With GGA-PBEsol, we obtain for stannite HgCu2GeS4 [I-42m, #121] a calculated band gap of 0.00 eV. Experimentally, HgCu2GeS4 (high-temperature orthorhombic, Pmn21) has a band gap of 1.6 eV.
With HSE, we obtain for LiPd2Sc [Fm-3m, #225] (on the lattice of ScPd2Pb) a calculated band gap of 0.00 eV.
Calculations on PdCo [Pmma, #51] (+3% biaxial strain in the (001) plane) with GGA-PBEsol yield a calculated band gap of 0.00 eV. In the lab, unstrained Pd0.5Co0.5 (alloy) shows a band gap of 0 eV (metallic, no gap).
With r2SCAN+D3(BJ), we obtain for La2Na2SbCl5 [I4/mmm, #139] (at 0.5 GPa) a calculated band gap of 0.21 eV.
Calculations on montroydite (HgO) [Pnma] (-0.75% uniaxial strain along [100]) with HSE06@PBE yield a calculated band gap of 2.22 eV. Experiment gives unstrained HgO (Pnma) a band gap of 2.21 eV (300 K).
With rev-vdW-DF2, we obtain for AlB2-type NbB2 a calculated band gap of 0.00 eV. In experiments on it, the band gap is 0 eV (AlB2 type, a metal, no gap).
With HSE, we obtain for TaMo3Rh2Co2 [Fmm2] a calculated band gap of 0.00 eV.
Calculations on Zn3Sr3SeTeS4 [C2, #5] with BEEF-vdW yield a calculated band gap of 1.13 eV.